First-principles data

crystal & system & functional & remark & result \\
\hline
germanium (100) surface in the 2×1 reconstruction with one iodine atom at each end of every dimer & etch step (*Ge)2(*GeI)GeI + H2O(g) → (*Ge)2(*GeI)Ge(OH) + HI(g) (H2O replacing I), computational cell spanning 1.28 nm² in the surface plane & r2SCAN+rVV10 & - & change in the cell's outward dipole (at the transition state, from the surface before the step) -0.27 e Å; Hirshfeld charge of the reacting Ge atom (at the transition state) 0.16 e; Hirshfeld charge of the reacting I atom (at the transition state) -0.30 e; Hirshfeld charge of the reacting O atom (at the transition state) -0.18 e; Hirshfeld charge of the reacting H atom (at the transition state) 0.07 e; change in the cell's outward dipole (after the step, with any gaseous product gone, from the surface before the step) -0.01 e Å \\
(101̄0) face of beta-Si₃N₄ carrying 4.5 NH₂ and 4.5 NH groups per square nanometer & etch step (*N)2Si(OH)2 + H2O(g) → (*N)Si(OH)3 + *NH (H2O breaking the Si-N back bond; once the site has reacted with 1 H2O), computational cell spanning 1.32 nm² in the surface plane & r2SCAN+rVV10 & - & change in the cell's outward dipole (with the products adsorbed, from the surface before the step) -0.15 e Å \\
silicon (100) surface in the 2×1 reconstruction with one iodine atom at each end of every dimer & etch step (*Si)2(*SiI)SiI + Cl2(g) → (*Si)2SiICl + *SiICl (Cl2 breaking the Si-Si dimer bond), computational cell spanning 1.18 nm² in the surface plane & r2SCAN+rVV10 & includes the strain of a crowded layer & change in the cell's outward dipole (with the products adsorbed, from the surface before the step) 0.02 e Å \\